Computed values

ordered In0.4Ga0.6P0.4Sb0.6 (Cm, No. 8); r²SCAN+D3(BJ)-ATM (remark: doubtful); hole conductivity effective mass (directional harmonic mean): 0.081 m₀
Sr3CoC3P2N (Pm); r²SCAN+rVV10 (remark: doubtful); hole conductivity effective mass (directional harmonic mean): 0.721 m₀
CsNaTlSb (R3m, No. 160); PBEsol; hole conductivity effective mass (directional harmonic mean): 0.403 m₀
Pb3Sn2S2Se3 (R3m, No. 160); r²SCAN (remark: doubtful: the gap is so narrow that the bands may be inverted); hole conductivity effective mass (directional harmonic mean): 0.083 m₀
cesium dibromoiodide (R-3m, No. 166); PBEsol (remark: doubtful); hole conductivity effective mass (directional harmonic mean): 1.265 m₀
SnB2O3F2 (P31m, No. 157); r²SCAN+rVV10; hole conductivity effective mass (directional harmonic mean): 1.530 m₀; GH: 58.28 GPa; E_Hill: 138.9 GPa; elastic modulus C11: 257.5 GPa; elastic modulus C12: 68.28 GPa
ordered W0.5Mo0.5Te2 (Cmm2, No. 35), atomically thin sheet, 3 monolayers; rev-vdW-DF2 (remark: doubtful); hole conductivity effective mass (directional harmonic mean): 0.517 m₀
Ge3SSeTe (Cm, No. 8); LDA; hole conductivity effective mass (directional harmonic mean): 0.066 m₀
ordered Cd0.5Mg0.125Hg0.125Zn0.25Te (Imm2, No. 44); HLE16; hole conductivity effective mass (directional harmonic mean): 0.320 m₀
MgSnGeO3 (Cm, No. 8); SCAN; hole conductivity effective mass (directional harmonic mean): 1.813 m₀; median energy of optical transitions: 5.436 eV
HfTiSnS6 (R3, No. 146), atomically thin sheet, 2 monolayers; rVV10; hole conductivity effective mass (directional harmonic mean): 0.284 m₀
RbTlIn2I4 (P2/m, No. 10); optB88-vdW (remark: doubtful); hole conductivity effective mass (directional harmonic mean): 0.358 m₀